Calculated properties

HfCu$_{2}$Se$_{3}$ in C2/m, #12 was studied in HSE06, where its E$_{f}$ equals -0.92 eV per atom.

FeRh$_{8}$ in I4/mmm, #139 was studied in r2SCAN, where its net spin moment equals 0.21 μB per atom.

Sr3SiH2 in Cmcm was studied in PBEsol, where its volume equals 24.4 Å^3/atom.

C5H5NO in P41212 (at 6 GPa) was studied in HSE06+D3, where its electron effective mass equals 2.02 m₀.

SnZnZr$_{4}$C$_{2}$ in P$\bar{6}$m2, #187 (in the unit cell of Ta$_{4}$ZnSnC$_{2}$) was studied in BEEF-vdW, where its computed band gap equals 0.00 eV.

As measured, Cr3Si (Pm-3n) has a band gap of 0 eV (A15, metallic, no gap). A15 trichromium silicide was studied in HSE06, where its computed band gap equals 0.00 eV.

Within HSE06, Ta$_{2}$P in I4/mcm, #140 is found to have a computed band gap of 0.00 eV.

Within SG4, ReWNb$_{2}$S$_{8}$ in Amm2, #38 is found to have a near-Fermi-level density of states (DOS, window half-width ≈ 0.4 eV) of 0.357 states/eV per atom.

Within rVV10, C$_{26}$H$_{10}$N$_{4}$ in P$\bar{1}$, #2 (external pressure of 2 GPa) (remark: doubtful: the cell isn't fully relaxed) is found to have a minimum optical phonon frequency ω$_{min}$ at the Γ point (imaginary modes negative) of 54.48 1/cm.

Al$_{3}$Ir$_{2}$Mn in P4/mmm, #123 ((110) biaxial strain, ε = -3.6%) was studied in r2SCAN, where its near-Fermi-level density of states (DOS, window half-width ≈ 0.2 eV) equals 0.308 states/eV per atom, its DOS spin polarization near E$_{F}$ equals 15.45 % and its largest local magnetic moment (spin contribution) equals 2.664 μ_B.

Within PET-OMat-S (machine-learned potential), GaFe$_{4}$Ti$_{3}$ in P4/mmm, #123 is found to have an E$_{f}$ of -0.37 eV per atom.

Within PBEsol, Hg$_{2}$Zn$_{3}$S$_{4}$Te in Imm2, #44 ((001) biaxial strain, ε = +1.6%) is found to have a near-Fermi-level density of states (DOS, window half-width ≈ 0.2 eV) of 0.038 states/eV per atom, a strain energy per atom of 2.179 meV/atom and an average in-plane normal stress (+ tensile, − compressive) of 0.984 GPa.